[r2SCAN+rVV10] short-circuited NiSi₂(111)/Al₀.₇₅Y₀.₂₅N(0001)/NiSi₂(111) capacitor with a wurtzite film and Si-terminated electrodes, 8 cation planes thick, ordered alloy with zigzag chains of the rarer cation, fluorite-type NiSi2 strained to fit the film, abrupt single-domain model, at the interface that the polarization points away from (remark: not checked against measurements): interfacial N–Si contact density (N in the film, Si in the electrode) = 8.1 per nm², shortest N(film)–Si(electrode) distance = 1.77 angstrom, interatomic distance averaged over N(film)···Si(electrode) contacts = 1.82 angstrom, interfacial Y–Si contact density (Y in the film, Si in the electrode) = 2.7 per nm², shortest Y(film)–Si(electrode) distance = 2.90 angstrom, interatomic distance averaged over Y(film)···Si(electrode) contacts = 2.90 angstrom
[r2SCAN+rVV10] short-circuited CoSi₂(111)/GaN(0001)/CoSi₂(111) capacitor with a wurtzite film and Si-terminated electrodes, 8 cation planes thick, fluorite-type CoSi2 strained to fit the film, abrupt single-domain model, at the interface that the polarization points away from (remark: not checked against measurements; an electrode reconstructed): interfacial N–Si contact density (N in the film, Si in the electrode) = 8.6 per nm², shortest N(film)–Si(electrode) distance = 1.83 angstrom, interatomic distance averaged over N(film)···Si(electrode) contacts = 1.84 angstrom, interfacial N–Co contact density (N in the film, Co in the electrode) = 2.9 per nm², shortest N(film)–Co(electrode) distance = 2.03 angstrom, interatomic distance averaged over N(film)···Co(electrode) contacts = 2.03 angstrom